Simulation summary

PBE gives a free-standing 2D crystal of MoSeTe (remark: without LO-TO splitting) a top zone-centre optical mode of 315 cm-1.

PBEsol predicts that wurtzite HgTe [P63mc] has a bulk modulus K of 42 GPa. Experimentally, HgTe (zincblende, F-43m) has a bulk modulus of 43 GPa.

PBE gives HfO$_4$Sn [No. 11] (remark: doubtful: it includes the strain energy of another functional's geometry) a heat of formation of -2.44 eV/atom.

PBEsol predicts that YbMn2SbBi [P3m1] (ε = +1.6% along [0001], all other strain components zero) (remark: 4f moments left out) has a magnetization M of 0.00 μ_B/atom.